Computed values

We ran DFT-LDA on Cd2HgZnSe4 (space group Cm, #8) (biaxial ε∥ = -0.8%, (001) plane) and found that its ΔE vs. the undeformed cell is 0.743 meV atom⁻¹ and its mean in-plane normal stress in the tension-positive convention is -0.562 GPa.
We ran vdW-DF-C09 on chalcopyrite AgAlS2 (space group I-42d, #122) (uniaxial [001] strain of +2%, laterally clamped) and found that its ΔE vs. the undeformed cell is 2.054 meV atom⁻¹ and its uniaxial stress (tension positive) is 1.555 GPa.
When SiC (space group C2/m, #12) (-3.6% axial strain in the [100] direction) is calculated with OFR2, the ΔE vs. the undeformed cell is 19.19 meV atom⁻¹ and the uniaxial stress (tension positive) is -15.30 GPa.
When OsGa3 (space group P4_2/mnm, #136) (+2.4% (001) biaxial strain, out-of-plane dimension fixed) is calculated with DFT (PBEsol), the ΔE vs. the undeformed cell is 19.72 meV atom⁻¹ and the mean in-plane normal stress in the tension-positive convention is 7.029 GPa.